Calculated properties

Calculations on InMe3 adsorbed on Cu(100), with half a layer of Cl in fourfold hollows (c(2×2)) (coverage 0.99 × 10¹⁴ cm⁻², molecular state) with r2SCAN+rVV10 yield a d_min(In_ads-Cl_surf) of 3.00 Å.